First-principles data

wz-GaN:Be,Sn with 25% Be and 25% Sn as percentages of all cation sites, zero stress, one Ga24Be12Sn12N48 special quasirandom structure (SQS); r2SCAN+rVV10 (remark: not checked against measurements); electromechanical coupling coefficient k_t²: 3.2 %